DFT results

We ran r2SCAN+U+rVV10 on RbBiCuBr6 [P1, triclinic] and found that its ΔHf is -0.93 eV/atom. When Sc2NbRu5B2 [P4/mbm, tetragonal] is calculated with r2SCAN, the minimum ruthenium–boron bond distance d_min is 2.21 angstrom, the minimum niobium–ruthenium bond distance d_min is 2.64 angstrom and the minimum scandium–boron bond distance d_min is 2.73 angstrom. We ran r2SCAN+U+rVV10 on CrNpCl6 [C2/m, monoclinic] and found that its electron effective mass m* (in-plane) is 0.30 m₀, its electron density-of-states effective mass is 1.8 m₀, its NC (300 K) is 6.1e+19 cm^-3, its energy of the next same-spin conduction band above the lowest conduction band is 0.57 eV, its separation between the spin-up and spin-down conduction band minima is 1.83 eV and its mh is 0.68 m₀. When ScTaNb4 [P-1, triclinic] is calculated with r2SCAN, the elastic tensor component C24 is 9.2 GPa, the elastic tensor component C25 is -2.1 GPa, the elastic tensor component C26 is 5.8 GPa, the elastic tensor component C34 is -9.6 GPa, the elastic tensor component C35 is -3.1 GPa and the elastic tensor component C36 is -6.0 GPa. When La2Co2Cu [Immm, orthorhombic] is calculated with r2SCAN, the shear modulus μ is 20.1 GPa, the Young's modulus (Y) is 55.0 GPa, the Poisson ratio (ν) is 0.37, the mass per unit volume is 7.63 g/cm3, the bulk modulus −V(∂P/∂V) is 69.6 GPa and the universal anisotropy index (5G_V/GR + KV/KR − 6) is 1.8. When Sr2FeGaO5 [Cmc21, orthorhombic] is calculated with r2SCAN+U, the elastic tensor component C44 is 61.9 GPa, the elastic tensor component C55 is 58.0 GPa and the elastic tensor component C66 is 67.9 GPa. We ran r2SCAN on Cs4Mg3F10 [Cmce] and found that its me* is 0.50 m₀. We ran r2SCAN+rVV10 on Ag3AsSe4 [Pmn21, orthorhombic] and found that its Vzz(As) is 0.45 ×10²¹ V/m², its asymmetry parameter of the electric field gradient at As is 0.82, its absolute value of eQV_zz/h at the arsenic nucleus is 3.42 MHz and its frequency of the uppermost As NQR line is 1.89 MHz. We ran r2SCAN on Sc4Rh2PdCu [R-3m, rhombohedral] and found that its Sc 3d partial density of states at the Fermi level per eV per Sc atom is 0.50, its Rh 4d partial density of states at the Fermi level per eV per Rh atom is 0.38, its Pd 4d partial density of states at the Fermi level per eV per Pd atom is 0.16 and its Cu 3d partial density of states at the Fermi level per eV per Cu atom is 0.12. We ran r2SCAN+rVV10 on CuTe3 [R-3m] and found that its minimum copper–tellurium bond distance d_min is 2.71 angstrom and its closest Te–Te contact distance is 3.19 angstrom. When Sc4S [R-3m, rhombohedral] is calculated with r2SCAN, the net spin moment is 0.00 μB per atom. When Cs3AuS2 [R-3c, rhombohedral] is calculated with r2SCAN with spin–orbit coupling, the VB spin splitting is 0.00 meV, the linear-in-k valence-band spin-splitting parameter is 0.00 eV Å, the magnitude of the conduction-band spin splitting is 0.00 meV and the linear spin-splitting coefficient of the conduction band is 0.00 eV Å. When InCrSnCl6 [P312, trigonal] is calculated with r2SCAN+U+rVV10, the net spin moment is 0.00 μB per atom. We ran r2SCAN on Sr2CuZnO2Se2 [P3m1, trigonal] and found that its bulk modulus B0 is 62 GPa. When CeNF [R-3m, rhombohedral] is calculated with r2SCAN, the energy above the convex hull is 17 meV/atom, the cohesive energy is 6.04 eV/atom and the mass per unit volume is 6.64 g/cm3. When (NH4)4HgBr6 [P4/mnc] is calculated with r2SCAN+rVV10, the elastic tensor component C11 is 28.9 GPa, the elastic tensor component C12 is 9.7 GPa, the elastic tensor component C13 is 13.1 GPa, the elastic tensor component C33 is 29.5 GPa, the elastic tensor component C44 is 11.3 GPa and the elastic tensor component C66 is 11.0 GPa. When Sc2AuAl2 [P4/mbm, tetragonal] is calculated with r2SCAN, the optical reflectivity R at 450 nm is 51 %, the optical reflectivity R at 550 nm is 49 %, the optical reflectivity R at 633 nm is 47 % and the optical reflectivity R at 650 nm is 48 %. We ran r2SCAN+rVV10 on Na2CeThSe4 [P2/m, monoclinic] and found that its calculated electronic band gap Eg with SOC included is 0.00 eV. We ran HSE06 on CsTlOsCl6 [C2] and found that its calculated smallest direct gap is 1.45 eV. We ran r2SCAN+rVV10 on Fr2PtH2 [I4/mmm] and found that its me* is 0.35 m₀. When Cu(H2PO2)2 [Pbca] is calculated with r2SCAN+rVV10 shifted to the HSE06 gap, the long-wavelength index of refraction is 1.69, the electronic contribution to the dielectric constant is 2.86, the refractive index at 589 nm is 1.71, the Δn (long-wavelength limit) is 0.012, the birefringence at a wavelength of 589 nm is 0.020 and the reciprocal dispersive power is 42. When NiPdSe3 [P21/m, monoclinic] is calculated with r2SCAN, the avg. Bader vol. (Ni) is 12.2 Å^3, the avg. Bader vol. (Pd) is 18.1 Å^3 and the avg. Bader vol. (Se) is 24.2 Å^3. We ran r2SCAN shifted to the HSE06 gap on RbBeCrS3 [Cmcm, orthorhombic] and found that its calculated offset of the absorption onset above the band gap is 0.08 eV, its direct optical absorption onset E_onset at 10 μm⁻¹ is 2.53 eV, its direct optical absorption coefficient α at λ = 589 nm is 0.00 per μm and its maximum theoretical PV efficiency for a 0.5-micrometer-thick absorber (direct absorption only) is 13.4 %. We ran r2SCAN+rVV10 on Bi3Sb2Te2 [C2/m, monoclinic] and found that its interband imaginary permittivity ε″ at 3 eV is 19 and its interband imaginary permittivity ε″ at 5 eV is 6.0. We ran HSE06 on Ca2MnVO6 [P-1, triclinic] and found that its calculated smallest direct gap is 1.46 eV. We ran r2SCAN on YPd3Ga2 [P6/mmm, hexagonal] and found that its reflection dip wavelength λ_dip is 430 nm and its dip reflectance is 38 %. When NaRaBS3 [C2/m, monoclinic] is calculated with r2SCAN, the minimum boron–sulfur bond distance d_min is 1.82 angstrom, the minimum sodium–sulfur bond distance d_min is 2.80 angstrom and the minimum radium–sulfur bond distance d_min is 3.34 angstrom. We ran r2SCAN+rVV10 on Ba2RhAuN [P4/mmm] and found that its average volume per atom is 24.5 Å^3/atom. When cubic Laves phase UOs2 is calculated with r2SCAN, the interband imaginary permittivity ε″ at 0.5 eV is 119, the interband imaginary permittivity ε″ at 0.75 eV is 81, the interband imaginary permittivity ε″ at 1 eV is 73, the interband imaginary permittivity ε″ at 1.25 eV is 70, the interband imaginary permittivity ε″ at 1.5 eV is 47 and the interband imaginary permittivity ε″ at 2 eV is 29. We ran r2SCAN+rVV10 on C13H22O5 [P-1, triclinic] and found that its minimum hydrogen–oxygen bond distance d_min is 0.98 angstrom, its minimum carbon–hydrogen bond distance d_min is 1.09 angstrom and its minimum carbon–oxygen bond distance d_min is 1.21 angstrom. When Rb4Hf3S14 [C2/c, monoclinic] is calculated with r2SCAN+rVV10 shifted to the HSE06 gap, the index of refraction at 589 nm for light polarized 4° from the c-axis is 2.30, the index of refraction for b-polarized light (589 nm) is 2.32 and the 589 nm index of refraction with vibration direction approximately normal to (100) is 2.53. We ran r2SCAN on Y2CoB6 [Pbam, orthorhombic] and found that its avg. Bader vol. (Y) is 12.5 Å^3, its avg. Bader vol. (Co) is 11.2 Å^3 and its avg. Bader vol. (B) is 9.7 Å^3.